HSE06 hybrid DFT predicts that Pb4GeTe5 (space group I4/mmm) (on the lattice of Pb4SnTe5) has a calculated direct gap E_g,dir of 1.221 eV. M06-2X predicts that monoclinic Ba1 Cl3 S3 Sr2 Tl3 (space group Cm, No. 8) (+2% isotropic strain within the (001) plane) has a calculated direct gap E_g,dir of 5.245 eV. HSE06 hybrid DFT predicts that tetragonal Hf1 O4 Sn1 (space group I-4m2, No. 119) (+0.8% isotropic strain within the (110) plane) has a calculated direct gap E_g,dir of 5.117 eV. QSGW predicts that trigonal Ca1 Li2 Sb2 Sr1 (space group P-3m1, No. 164) has a calculated direct gap E_g,dir of 2.211 eV.